{"compound": "NaTl2PaTe4", "space_group": "P2/m, #10", "method": "r2SCAN+rVV10", "calculated Eg^dir (with SOC) [eV]": 0.55}
{"compound": "K2TlGa3I6", "space_group": "C2/m, #12", "method": "r2SCAN+rVV10", "calculated Eg^dir (with SOC) [eV]": 2.28}
{"compound": "Ac3AuSiS7", "space_group": "P63, #173", "method": "r2SCAN+rVV10", "calculated Eg^dir (with SOC) [eV]": 2.08}
{"compound": "Cs3Y2I9", "space_group": "P63/mmc, #194", "method": "r2SCAN+rVV10", "calculated Eg^dir (with SOC) [eV]": 2.70}
{"compound": "SrPbBr4", "space_group": "C2/m", "method": "r2SCAN+rVV10", "calculated Eg^dir (with SOC) [eV]": 2.99}
{"compound": "ordered Rb0.5Na0.5SbO2", "space_group": "C2, #5", "method": "DFT (r2SCAN)", "calculated Eg^dir (with SOC) [eV]": 2.77}
{"compound": "Sr3Al2Bi4", "space_group": "C2/c, #15", "method": "r2SCAN+rVV10", "calculated Eg^dir (with SOC) [eV]": 0.19}
{"compound": "Rb3Ac3ZrO8", "space_group": "R-3m, #166", "method": "DFT (r2SCAN)", "calculated Eg^dir (with SOC) [eV]": 2.83}
{"compound": "Bi4V2O11", "space_group": "P1, #1", "method": "DFT (r2SCAN)", "calculated Eg^dir (with SOC) [eV]": 2.25}
{"compound": "RbKPtS2", "space_group": "Imm2, #44", "method": "r2SCAN+rVV10", "calculated Eg^dir (with SOC) [eV]": 2.08}
{"compound": "RbInThBr6", "space_group": "P-31c, #163", "method": "r2SCAN+rVV10", "calculated Eg^dir (with SOC) [eV]": 3.31}
{"compound": "In2HfO5", "space_group": "Pnma, #62", "method": "DFT (r2SCAN)", "calculated Eg^dir (with SOC) [eV]": 2.26}
{"compound": "SrIn2SnO6", "space_group": "R3", "method": "DFT (r2SCAN)", "calculated Eg^dir (with SOC) [eV]": 2.23}
{"compound": "CaMgTe2", "space_group": "Pmmn, #59", "method": "r2SCAN+rVV10", "calculated Eg^dir (with SOC) [eV]": 1.90}
{"compound": "KTl3Th2Te6", "space_group": "C2/m, #12", "method": "r2SCAN+rVV10", "calculated Eg^dir (with SOC) [eV]": 1.10}
{"compound": "SrHg2Cl6", "space_group": "C2/m", "method": "r2SCAN+rVV10", "calculated Eg^dir (with SOC) [eV]": 2.63}
{"compound": "CsNI", "space_group": "C2/m", "method": "r2SCAN+rVV10", "calculated Eg^dir (with SOC) [eV]": 3.21}
{"compound": "KGaTe2", "space_group": "C2/c", "method": "r2SCAN+rVV10", "calculated Eg^dir (with SOC) [eV]": 1.49}
{"compound": "NaAlTe2", "space_group": "I-42d, #122", "method": "r2SCAN+rVV10", "calculated Eg^dir (with SOC) [eV]": 2.67}
{"compound": "Ba2SnTe3", "space_group": "P-3m1, #164", "method": "r2SCAN+rVV10", "calculated Eg^dir (with SOC) [eV]": 1.48}
{"compound": "K2CdPb", "space_group": "Cmcm, #63", "method": "DFT (r2SCAN)", "calculated Eg^dir (with SOC) [eV]": 0.46}
{"compound": "BaCuSb", "space_group": "I41md, #109", "method": "r2SCAN+rVV10", "calculated Eg^dir (with SOC) [eV]": 0.37}
{"compound": "Cs2Pb2Cl5F", "space_group": "Amm2", "method": "r2SCAN+rVV10", "calculated Eg^dir (with SOC) [eV]": 1.75}
{"compound": "ordered CdTe0.25Se0.25S0.5", "space_group": "I-42m, #121", "method": "r2SCAN+rVV10", "calculated Eg^dir (with SOC) [eV]": 0.95}